{"formula": "ordered Sn0.25Si0.75C", "sg": "P3m1, no. 156", "xc": "PBEsol", "lattice constant a [Å]": 3.199, "lattice constant c [Å]": 10.54, "density [g/cm³]": 4.465, "mean distance to the nearest neighbour [Å]": 1.907}
{"formula": "ordered In0.25Ga0.75Se", "sg": "P3m1, no. 156", "xc": "PBE+D3(BJ)", "lattice constant a [Å]": 3.836, "lattice constant c [Å]": 16.10, "density [g/cm³]": 5.179, "mean distance to the nearest neighbour [Å]": 2.517}
{"formula": "TaNbSe3", "sg": "P21/m", "case": "-1.5% uniaxial strain along [010]", "xc": "PBE", "lattice constant a [Å]": 6.667, "lattice constant b [Å]": 3.382, "lattice constant c [Å]": 9.301, "density [g/cm³]": 8.338, "mean distance to the nearest neighbour [Å]": 2.584, "shortest distance from Ta to its first shell of neighbours [Å]": 2.534}
{"formula": "Co12HoMg16", "sg": "I-43m, no. 217", "xc": "PBE", "lattice constant a [Å]": 9.784}